## aqueous SiF3-CH2Si(OH)3 + H3O⁺ acid hydrolysis reaction (Si–C cleavage, cluster model of SiC or SiCO), associative attack at 1 molar etchant, with 3 more water molecules included explicitly
ωB97M-V/SMD//B3LYP-D4 results
remark: this method missed its lab check; probably too high, as the hydronium must stay beside the bond
electronic energy of the pre-reaction complex with respect to the separated reactants: -40.2 kJ/mol
electronic energy of the first saddle point (Si–O bond making with H transfer) relative to the separated-reactant asymptote: 26.7 kJ/mol
electronic energy of the adduct intermediate relative to the separated reactants: -13.6 kJ/mol
E_elec(TS2, Si–C breaking and H transfer) − E_elec(separated reactants): 114.2 kJ/mol
Eel(product complex) − Eel(separated reactants): -106.4 kJ/mol

## amorphous InGaZnO_x (In/Ga/Zn molar ratio 1/3/2), In atom (bonded to 4 O; to 5 O without the defect; 2.30 Å from the defect) at an O vacancy (charge +2; the missing O was bonded to 2 In, 1 Ga and 1 Zn; nearest metals Zn at 2.2 Å, In at 2.3 Å, In at 2.3 Å, Ga at 2.9 Å and Ga at 3.2 Å)
HSE06 on r²SCAN geometries results
remark: such values missed their lab check, which had only other elements; a learned potential made the glass; the sign means little, as η is near 1
indium-115 quadrupolar coupling C_Q: 277 MHz

## alpha-SnO, K–F defect pair (K_Sn–F_O), charge 0, atom: O with 3 Sn at 2.13 to 2.15 Å and 1 K at 2.59 Å, 2.6 Å from the defect
r²SCAN ΔSCF results
remark: such values missed their lab check
O 1s XPS chemical shift relative to the defect-free host: -0.38 eV
O 1s initial-state CLS vs. defect-free bulk: -0.53 eV
final-state contribution to the O 1s core-level shift relative to the perfect crystal: 0.15 eV

## amorphous Zr2Al2O7 network, reaction Al-O + HCl → Al-Cl + H-O of one molecule with one Al-O bond, for one 1.74 Å Al–O bond chosen for a low-energy transition state, attacked Al bonded to 4 O, leaving O bonded to 2 Al and 1 Zr at 115° and 129° to that bond
r²SCAN+rVV10 results
remark: a learned potential made the glass; other bonds change too; the molecule splits at another bond first; the attacked bond doesn't fully break
ZPE-corrected minus uncorrected reaction energy (both measured from the free gas and the empty glass): 0.17 eV

## homogeneous gas reaction in which RuCl2(CO)2 oxidatively adds SiH2Cl2 to afford RuH(SiHCl2)Cl2(CO)2
ωB97X-D3(BJ) results
remark: a species has a lower, rearranged form; a species has a lower isomer
reaction entropy ΔSr (298 K, 1 bar): -173.9 J/(mol K)
ΣZPE(products) − ΣZPE(reactants): 4.1 kJ/mol

## CoSi2 (Fm-3m), vacancy-mediated Os diffusion, Co-site species + V_Co pair, chemical-potential range cut off by elemental precipitation or spontaneous vacancies, stability against other compounds not imposed
r2SCAN results
remark: this method missed its lab check; an upper bound; diffusion in real samples may be far faster
diffusion activation energy at the equilibrium vacancy concentration under Co-rich conditions: 4.15 eV
diffusion activation energy at the equilibrium vacancy concentration under Si-rich conditions: 2.92 eV

## SiHI2 adsorbed on Si-terminated tetragonal WSi2(112) precovered with 4.0 N(CH3)2 per nm², simulation cell of 1.24 nm² in the surface plane
rev-vdW-DF2 results
remark: this method missed its lab check on clean surfaces; an adsorbed state may be short-lived
adsorption energy difference from the bare surface (positive if weaker): 1.06 eV

## amorphous Al2O3 surface at a coverage of 7.2 OH per nm², Cl atom (in Cl5Si2; bonded to Si; one of 5 alike) of the adsorbed product of the step O-H* + Si2Cl6 → O-Si(SiCl3)Cl2* + HCl (SiCl3 = trichlorosilyl), coverage 0.90 × 10¹⁴ cm⁻²
r²SCAN ΔSCF on r²SCAN+rVV10 geometries results
remark: its lab check passed, but had no case like this; one small patch, and a learned potential made the glass; the surface is metastable, as it has a lower form; the product may have lower forms
binding energy Eb of the chlorine 2p3/2 level with respect to the vacuum level of the surface without adsorbates (calibrated to one measured line): 205.28 eV

## neutral complex [Mo(C6H6O7)(OH)2(H2O)] in water, octahedral, triplet, ligand bound by 1 alcohol OH and 2 carboxyl O, protonated at carboxyl O and coordinated alcohol O; ligand, in any protonation state: citrate
B3LYP-D4/C-PCM with 12 explicit outer waters results
Mo–O(ligand carboxyl) bond distance (mean): 2.077 Å
mean Mo–OH(alcohol) bond length: 2.191 Å
average Mo–O(hydroxide) bond length: 1.905 Å
Mo–water bond distance (avg.): 2.132 Å
no. of H-bonds donated to outer H₂O: 5
no. of H-bonds accepted from outer H₂O: 6

## the reaction TaI5* → TaI4* + I* on Si-terminated TaSi2(10-12) precovered with 11.8 Si per nm², 1.53 nm² cell
rev-vdW-DF2 results
remark: this method missed its lab check on clean surfaces' barriers; the saddle has no imaginary mode on a rigid slab; the clean surface was searched harder than the layer; the clean surface's value is doubtful
transition-state energy relative to that on the clean surface, both referenced to the gas phase: 0.57 eV

## (10-10) face of α-quartz SiO2 carrying 7.6 vicinal silanol groups per nm², etch step (*O)2SiF2 + Cl2(g) → (*O)SiClF2 + *OCl (Cl2 breaking the Si-O back bond; once the site has reacted with 1 HF), periodic slab with a lateral area of 1.31 nm²
r²SCAN+rVV10 results
pre-reaction highest occupied energy level of the slab with respect to vacuum: -8.29 eV
energy of the lowest unoccupied state of the initial slab, referenced to vacuum: -2.08 eV
dipole change Δμ per cell along the outward surface normal (TS minus starting surface): -0.11 e Å

## SiBr3N(CH3)2 adsorbate on a Mo/Si-terminated (110) slab of tetragonal MoSi2
r²SCAN+rVV10//rev-vdW-DF2 results
remark: the same calculation in rev-vdW-DF2 missed its lab check; an adsorbate has partly split
adsorption energy (negative values indicate binding): -2.14 eV
formation energy referenced to gas-phase CH4, NH3, SiH4, HBr and H2: -2.99 eV